First-principles data

- NASICON-type Na4Fe2(PO4)3: r2SCAN+U (remark: has imaginary modes; may be too low, without LO-TO splitting) largest phonon frequency in the Brillouin zone 1067 1/cm
- gold fluoride (AuF4) (Fdd2, No. 43): r2SCAN largest phonon frequency in the Brillouin zone 645 1/cm, highest zone-centre LO frequency 645 1/cm, average phonon frequency ⟨ω⟩ 272 1/cm, θD (from mean phonon frequency) 521 K, largest gap in the vibrational density of states (VDOS) 139 1/cm, zero-point energy correction 50.5 meV per atom
- BaAl(BO3)F2 (P-62c, No. 190): r2SCAN largest phonon frequency in the Brillouin zone 1383 1/cm, highest zone-centre LO frequency 1383 1/cm, average phonon frequency ⟨ω⟩ 453 1/cm, θD (from mean phonon frequency) 869 K, largest gap in the vibrational density of states (VDOS) 270 1/cm, zero-point energy correction 84.2 meV per atom
- SnSbSe3 (P2_1/m, No. 11): r2SCAN+rVV10 largest phonon frequency in the Brillouin zone 210 1/cm, average phonon frequency ⟨ω⟩ 106 1/cm, θD (from mean phonon frequency) 204 K, largest gap in the vibrational density of states (VDOS) 0 1/cm, zero-point energy correction 19.8 meV per atom, cv at 298 K 0.255 J/(g K)